Simulation summary

formula & symmetry & case & theory & lowest zone-center optical phonon frequency (negative if imaginary) [cm⁻¹] \\
\hline
HfSnPtSe$_6$ & R3, no. 146 & at 4.5 GPa & r²SCAN+D3(BJ) & 19.73 \\